diamond cubic Si in Fd-3m, N on Si's site next to Se on Si's site, in its lowest form at each charge / DFT-HSE06 (remark: a charge isn't stable at this strain) / (+1/0) transition level above the valence band maximum under -2% biaxial (001) in-plane strain, for the lowest-energy orientation 0.897 eV / (+1/0) transition level above the valence band maximum under +2% biaxial (001) in-plane strain, for the lowest-energy orientation 0.859 eV